First-principles data

SrNi2Ga9 (P6/mmm), Pb-for-Ga substitution (2-fold site), 1 of 18 replaced by PBEsol (remark: doubtful: the cell's symmetry or starting geometry may have kept it from a lower structure) -> substitution energy 1.62 eV